N_S in stannite silver zinc tin sulfide was studied in r2SCAN with HSE06 band edges, where its ε(0/1-) − E_v equals 0.84 eV and its E_c − ε(0/1-) equals 0.50 eV.
rhombohedral ordered Hf0.5Zr0.5N (0001) (R-3m, #166) (top layer half a layer of Hf, then N) was studied in r2SCAN, where its electron work function equals 4.22 eV.
Within HSE06, C_O in monoclinic Cs2I4O11 (P2_1/c, #14) (crystallographic site 4e, x/a = 0.06, y/b = 0.75, z/c = 0.72) is found to have an ε(1+/0) − E_v of 1.80 eV, an E_c − ε(1+/0) of 2.53 eV, an ε(0/1-) − E_v of 2.66 eV, an E_c − ε(0/1-) of 1.67 eV, an ε(1-/2-) − E_v of 2.74 eV and an E_c − ε(1-/2-) of 1.59 eV.
Within r2SCAN with HSE06 band edges, P_C in zinc-blende silicon carbide (at the allowed chemical potentials that minimize its formation energy) (remark: further charges may be stable) is found to have a ΔE_f(q = +1) with the Fermi energy at the VBM of -0.12 eV and a ΔE_f(q = 0) with the Fermi energy at the VBM of 2.07 eV.
Within HSE06, S on As's site next to S on As's site in zinc-blende GaAs (F-43m) (remark: the host may rearrange around S_As–S_As(0)) is found to have an ε(2+/0) − E_v of 1.15 eV and an E_c − ε(2+/0) of 0.20 eV.
Within r2SCAN, a random alloy of Zr3.75Ti1.25Si3 (P63/mcm) is found to have a volume per atom of 18.4 Å^3/atom.
The Ca_Hf–Li_i center in monoclinic hafnia (P2_1/c, #14) was studied in r2SCAN (remark: the host may rearrange around Ca_Hf–Li_i(+1); the host may rearrange around Ca_Hf(0)), where its association energy (Ca_Hf^{0} + Li_i^{1+} -> (Ca_Hf-Li_i)^{1+}, energy cost of separating the pair) equals 0.16 eV.
Within r2SCAN with HSE06 band edges, Cl on O's site in GeAt4O12 (P-1) (site 2i at 0.16 0.24 0.88) is found to have an E_ZPL (hole capture, initial charge -1) of 1.95 eV, a reorganization energy for hole capture by the q = -1 defect of 0.68 eV, a ⟨ħω⟩ (h⁺ capture, initial q = -1) of 40 meV, a classical NMP hole-capture barrier (initial charge state -1) of 0.58 eV, a PL peak position for radiative hole capture by the -1 charge state of 1.26 eV and an emission FWHM at 300 K for hole capture in charge state -1 of 0.48 eV.
Within r2SCAN with HSE06 band edges, V_Zn in orthorhombic BaZnF4 (barium zinc fluoride) (Cmc2_1, #36) (remark: further charges may be stable) is found to have a number of unpaired electrons (q = -1) of 1 and a number of unpaired electrons (q = -2) of 0.00.
Be_In in bixbyite indium(III) oxide was studied in HSE06 (remark: shallow levels aren't counted), where its q_min (most negative stable charge) equals -1 e.
Br_S in cubic BiRhS (P2_13, #198) was studied in HSE06 (remark: further charges may be stable), where its ε(1+/0) − E_v equals 0.94 eV and its E_c − ε(1+/0) equals 0.00 eV.
trigonal ZrCu2P2 (10-12) (P-3m1, #164) (top layer P, then Cu) was studied in r2SCAN, where its out-of-plane displacement of outer phosphorus atoms (positive away from the slab centre) equals 0.04 angstrom.
Within r2SCAN, palmierite-type Ba3Nb2O8 (01-15) (top layer O, then 2 O) is found to have an occupied surface-state energy relative to the VBM of 0.25 eV, an onset of empty surface states below the bulk CB edge of 0.27 eV and a direction-averaged surface stress (tensile positive) of 0.7 N/m.
Within r2SCAN with HSE06 band edges, La vacancy in LaGeBO5 (P31) (in the growth that favours it most) (remark: further charges may be stable) is found to have a ΔE_f(q = +1) with the Fermi energy at the VBM of 5.11 eV, a ΔE_f(q = 0) with the Fermi energy at the VBM of 6.55 eV, a ΔE_f(q = -1) with the Fermi energy at the VBM of 7.91 eV, a ΔE_f(q = -2) with the Fermi energy at the VBM of 9.42 eV and a ΔE_f(q = -3) with the Fermi energy at the VBM of 11.53 eV.
triclinic Y6CrGe2S14 (0 1 1) (P1, #1) (top layer S, then S and Y, from the bulk band edges) was studied in HSE06, where its CBM depth below vacuum equals 3.41 eV.
Within r2SCAN+rVV10, rhombohedral CsEuS2 (0001) (R-3m, #166) (top layer half a layer of Cs, then S) is found to have an electron work function of 1.82 eV.
Ti on Ta's site in Sr2GaTaO6 (I4/m) was studied in r2SCAN with HSE06 band edges, where its PL FWHM (300 K, electron capture, initial charge 0) equals 0.64 eV.
Y vacancy in RbYS2 (R-3m) was studied in r2SCAN+rVV10 with HSE06 band edges (remark: further charges may be stable), where its number of unpaired electrons (q = +3) equals 0.00, its number of unpaired electrons (q = +1) equals 0.00, its number of unpaired electrons (q = -2) equals 1 and its number of unpaired electrons (q = -3) equals 0.00.
Cu_Ga in monoclinic ordered CuGaTe1.5S0.5 (C2, #5) (at the allowed chemical potentials that minimize its formation energy) was studied in r2SCAN+rVV10 with HSE06 band edges, where its energy of defect formation with the Fermi level at the gap centre equals 0.06 eV.
Within r2SCAN+rVV10, orthorhombic CsCu2Br3 (1 1 0) (Cmcm, #63) (top layer Br, then Cs) is found to have a direction-averaged surface stress (tensile positive) of -0.2 N/m.
A self-trapped hole (STH) in triclinic KNa2P3O9 (P-1, #2) was studied in r2SCAN, where its polaron binding energy equals 1.23 eV, its trap level above the valence band edge equals 2.83 eV and its lattice distortion energy equals 1.60 eV.
Within r2SCAN+rVV10, tetragonal La2BiN (0 0 1) (P4/nmm, #129) (top layer La, then Bi) is found to have a surface energy σ of 0.45 J/m².
V_In in rhombohedral ordered In1.5Al0.5O3 (R-3, #148) (at the allowed chemical potentials that minimize its formation energy) was studied in r2SCAN with HSE06 band edges, where its ΔE_f(q = +1) with the Fermi energy at the VBM equals 4.48 eV, its ΔE_f(q = 0) with the Fermi energy at the VBM equals 5.63 eV, its ΔE_f(q = -2) with the Fermi energy at the VBM equals 9.02 eV and its ΔE_f(q = -3) with the Fermi energy at the VBM equals 11.18 eV.
Ge on Y's site next to Si on Y's site in cubic Y2O3 (Ia-3) was studied in HSE06, where its association energy (Fermi level in the middle of the gap, energy cost of separating the pair) equals 0.54 eV and its association energy (neutral defects, energy cost of separating the pair) equals 3.13 eV.
Within DD-RSH-CAM, H_i in tetragonal Ca4GeP4 (P4_2/nmc, #137) is found to have an ε(1+/0) − E_v of 0.93 eV and an E_c − ε(1+/0) of 0.03 eV.
orthorhombic PtGeSe (1 0 0) (Pca2_1, #29) (top layer GeSe, then Pt, from the bulk band edges) was studied in r2SCAN, where its ionisation energy equals 5.57 eV.
Within r2SCAN with HSE06 band edges, Fe on Sr's site in cubic SrTiO3 (Pm-3m) (remark: The perfect crystal gains by a distortion that a defect or a carrier set off in another calculation, so it is probably unstable at 0 K, and these numbers are for the undistorted form) is found to have a PL FWHM (300 K, electron capture, initial charge +2) of 0.70 eV.
The (110) surface of MgB2O4 (C2/c) (ending in O over B, from the bulk band edges) was studied in r2SCAN, where its ionisation energy equals 7.81 eV.
H_i in monoclinic SrO2 (strontium peroxide) (C2/c, #15) was studied in HSE06, where its ε(1+/0) − E_v equals 1.01 eV, its E_c − ε(1+/0) equals 4.17 eV, its ε(0/1-) − E_v equals 1.32 eV and its E_c − ε(0/1-) equals 3.86 eV.
Sn on Se's site in α-SnSe (Pnma) was studied in r2SCAN+rVV10 with HSE06 band edges (remark: further charges may be stable), where its ε(4+/0) − E_v equals 0.25 eV, its E_c − ε(4+/0) equals 0.80 eV, its ε(0/1-) − E_v equals 0.65 eV, its E_c − ε(0/1-) equals 0.39 eV, its ε(1-/2-) − E_v equals 0.78 eV and its E_c − ε(1-/2-) equals 0.26 eV.
Within r2SCAN+rVV10 with HSE06 band edges, Li_Sr in orthorhombic SrAu2SnSe4 (I222, #23) is found to have an ε(0/1-) − E_v of 0.04 eV and an E_c − ε(0/1-) of 1.27 eV.
Within r2SCAN with HSE06 band edges, Mg5SeS4 (I4/mmm) is found to have a Fermi-level limit for hole doping measured upward from the top of the valence band of 0.26 eV and an n-type doping limit (E_CBM − E_F) of 0.10 eV.